SiCl4 adsorbed on bare Mo(110), coverage 0.89 per nm², intact / r2SCAN+rVV10 (remark: at best metastable, as a reacted form is lower in r2SCAN+rVV10) / shortest bond from adsorbate Cl to surface Mo 2.75 Å / maximum adsorption-induced Si–Cl bond length change 0.025 Å